First-principles data

Formula	Space group	Case	Theory	Remark	Result
Al3 Ir1 Ru4 Ti2	P4mm	-2.4% biaxial strain in the (001) plane	DFT-PBE	doubtful: the k-mesh, or the interpolation on it, may be too coarse	electronic density of states near the Fermi level (within about 0.2 eV) 0.434 states/eV per atom
B1 In1 N2	P3m1	-	DFT-PBEsol	-	volume 10.4 Å3/atom